With PBEsol, we obtain for a (11-20)-oriented HgZrS2 surface in R-3m, No. 166 (thickness t = 7.2 Å) a calculated Eg (direct) of 0.297 eV.

With PBEsol, we obtain for a (110)-oriented CdMgSSe surface in Pmn21, No. 31 (thickness t = 10.8 Å) a calculated Eg (direct) of 1.993 eV.

Calculations on a freestanding sheet of ordered WSe1.5Te0.5 in P2/m, No. 10 (layer count 1) with TASK yield a calculated Eg (direct) of 1.637 eV.

With HISS, we obtain for a (100)-oriented GaNa4I5 surface in C2/m, No. 12 (thickness t = 6.6 Å) a calculated Eg (direct) of 3.582 eV.